First-principles data

Crystal & Space group & Case & Method & Remark & Result \\
\hline
SrGa2 & P6/mmm & -4.5% uniaxial strain along [1-100] & optB88-vdW & doubtful & energy relative to the unstrained cell 19.22 meV/atom \\
Hf$_{3}$CN$_{2}$ & P$\bar{3}$m1 & - & GGA-PBEsol & - & density of states within about 0.2 eV of the Fermi level 0.264 states/eV per atom \\